DFT results

1. a-Zr₅WN₄: r²SCAN (remark: a learned potential made the glass; some cells are partly ordered) harmonic heat capacity (100 K) 0.149 J/(g K), harmonic heat capacity (150 K) 0.211 J/(g K), harmonic heat capacity (200 K) 0.252 J/(g K), harmonic heat capacity (250 K) 0.280 J/(g K), harmonic heat capacity (300 K) 0.299 J/(g K), harmonic heat capacity (400 K) 0.322 J/(g K)
2. a-Ge₁₇.₁Ta₁₄O₆₉: r2SCAN+rVV10 (remark: a learned potential made the glass) harmonic heat capacity (100 K) 0.158 J/(g K), harmonic heat capacity (150 K) 0.232 J/(g K), harmonic heat capacity (200 K) 0.289 J/(g K), harmonic heat capacity (250 K) 0.333 J/(g K), harmonic heat capacity (300 K) 0.367 J/(g K), harmonic heat capacity (400 K) 0.414 J/(g K)
3. a-B₂₆.₄Y₆.₆Si₅.₈O₆₁.₂: r2SCAN+rVV10 (remark: a learned potential made the glass) harmonic heat capacity (100 K) 0.269 J/(g K), harmonic heat capacity (150 K) 0.402 J/(g K), harmonic heat capacity (200 K) 0.515 J/(g K), harmonic heat capacity (250 K) 0.613 J/(g K), harmonic heat capacity (300 K) 0.697 J/(g K), harmonic heat capacity (400 K) 0.830 J/(g K)
4. a-Si₂₀.₆P₈.₂Y₃.₉O₆₇.₄: r2SCAN+rVV10 (remark: a learned potential made the glass) harmonic heat capacity (100 K) 0.256 J/(g K), harmonic heat capacity (150 K) 0.391 J/(g K), harmonic heat capacity (200 K) 0.503 J/(g K), harmonic heat capacity (250 K) 0.595 J/(g K), harmonic heat capacity (300 K) 0.672 J/(g K), harmonic heat capacity (400 K) 0.789 J/(g K)
5. a-Hf₁₂Al₉.₁La₈.₃Ti₆.₉O₆₃.₈: r2SCAN+rVV10 (remark: a learned potential made the glass) harmonic heat capacity (500 K) 0.452 J/(g K), harmonic heat capacity (600 K) 0.468 J/(g K)
6. a-FeSiB (atomic ratio Fe:Si:B = 57:11:32): r²SCAN (remark: a learned potential made the glass) harmonic heat capacity (100 K) 0.232 J/(g K), harmonic heat capacity (150 K) 0.351 J/(g K), harmonic heat capacity (200 K) 0.432 J/(g K), harmonic heat capacity (250 K) 0.487 J/(g K), harmonic heat capacity (300 K) 0.525 J/(g K), harmonic heat capacity (400 K) 0.572 J/(g K)
7. a-AsSbSe (atomic ratio As:Sb:Se = 22:34:44): r2SCAN+rVV10 (remark: a learned potential made the glass) harmonic heat capacity (100 K) 0.202 J/(g K), harmonic heat capacity (150 K) 0.234 J/(g K), harmonic heat capacity (200 K) 0.248 J/(g K), harmonic heat capacity (250 K) 0.255 J/(g K), harmonic heat capacity (300 K) 0.259 J/(g K), harmonic heat capacity (400 K) 0.263 J/(g K)
8. amorphous Fe68B17Ti15: r²SCAN (remark: a learned potential made the glass) harmonic heat capacity (100 K) 0.242 J/(g K), harmonic heat capacity (150 K) 0.343 J/(g K), harmonic heat capacity (200 K) 0.401 J/(g K), harmonic heat capacity (250 K) 0.437 J/(g K), harmonic heat capacity (300 K) 0.460 J/(g K), harmonic heat capacity (400 K) 0.487 J/(g K)